Computed values

formula  symmetry  case  theory  remark  result
Pd2In3  P-3m1  -  PBEsol + Boltzmann transport  the same calculation in r2SCAN missed its lab check  phonon-limited resistivity at 373 K (along a) 10.1 μΩ cm; phonon-limited resistivity at 373 K (along c) 15.4 μΩ cm; phonon-limited resistivity at 373 K (averaged over directions) 11.4 μΩ cm
delta-Pd2Al3  P-3m1  -  PBEsol + Boltzmann transport  the same calculation in r2SCAN missed its lab check  phonon-limited resistivity at 373 K (along a) 7.40 μΩ cm; phonon-limited resistivity at 373 K (along c) 10.0 μΩ cm; phonon-limited resistivity at 373 K (averaged over directions) 8.10 μΩ cm
B2 nickel beryllide  -  -  r2SCAN + Boltzmann transport  this method missed its lab check; the phonons aren't converged; the lattice has imaginary phonons at 295 K in one or more functionals  phonon-limited resistivity at 373 K 8.32 μΩ cm; phonon-limited resistivity at 673 K 15.0 μΩ cm
B19 WIr  -  -  r2SCAN + Boltzmann transport  this method missed its lab check  phonon-limited resistivity at 373 K (along a) 15.0 μΩ cm; phonon-limited resistivity at 373 K (along b) 14.9 μΩ cm; phonon-limited resistivity at 373 K (along c) 14.9 μΩ cm; phonon-limited resistivity at 373 K (averaged over directions) 14.9 μΩ cm
MoPt  Pmma  -  r2SCAN + Boltzmann transport  this method missed its lab check  phonon-limited resistivity at 373 K (along a) 20.4 μΩ cm; phonon-limited resistivity at 373 K (along b) 17.8 μΩ cm; phonon-limited resistivity at 373 K (along c) 40.9 μΩ cm; phonon-limited resistivity at 373 K (averaged over directions) 23.1 μΩ cm
Sc$_{2}$RuIn  P4/mmm  -  r2SCAN + Boltzmann transport  this method missed its lab check  phonon-limited resistivity at 373 K (along a) 23.2 μΩ cm; phonon-limited resistivity at 373 K (along c) 11.4 μΩ cm; phonon-limited resistivity at 373 K (averaged over directions) 17.3 μΩ cm
SrCu$_{2}$Ga  R$\bar{3}$m  -  RPBE + Boltzmann transport  the same calculation in r2SCAN missed its lab check  phonon-limited resistivity at 373 K (along a) 14.6 μΩ cm; phonon-limited resistivity at 373 K (along c) 96.2 μΩ cm; phonon-limited resistivity at 373 K (averaged over directions) 20.4 μΩ cm
L11 PtCu  -  -  RPBE + Boltzmann transport  the same calculation in r2SCAN missed its lab check  phonon-limited resistivity at 373 K (along a) 4.13 μΩ cm; phonon-limited resistivity at 373 K (along c) 6.35 μΩ cm; phonon-limited resistivity at 373 K (averaged over directions) 4.67 μΩ cm
aluminum diboride  P6/mmm  -  RPBE + Boltzmann transport  the same calculation in r2SCAN missed its lab check  phonon-limited resistivity at 373 K (along a) 5.98 μΩ cm; phonon-limited resistivity at 373 K (along c) 5.20 μΩ cm; phonon-limited resistivity at 373 K (averaged over directions) 5.69 μΩ cm
Ni5Al3  Cmmm  with the a axis shorter than b  RPBE + Boltzmann transport  the same calculation in r2SCAN missed its lab check  phonon-limited resistivity at 373 K (along a) 17.3 μΩ cm; phonon-limited resistivity at 373 K (along b) 26.4 μΩ cm; phonon-limited resistivity at 373 K (along c) 16.6 μΩ cm; phonon-limited resistivity at 373 K (averaged over directions) 19.2 μΩ cm
YNi$_{4}$B  P6/mmm  -  r2SCAN + Boltzmann transport  this method missed its lab check  phonon-limited resistivity at 373 K (along a) 37.0 μΩ cm; phonon-limited resistivity at 373 K (along c) 12.9 μΩ cm; phonon-limited resistivity at 373 K (averaged over directions) 22.8 μΩ cm
hcp magnesium  P6$_{3}$/mmc  -  RPBE + Boltzmann transport  -  phonon-limited resistivity at 373 K (along a) 5.56 μΩ cm; phonon-limited resistivity at 373 K (along c) 4.66 μΩ cm; phonon-limited resistivity at 373 K (averaged over directions) 5.22 μΩ cm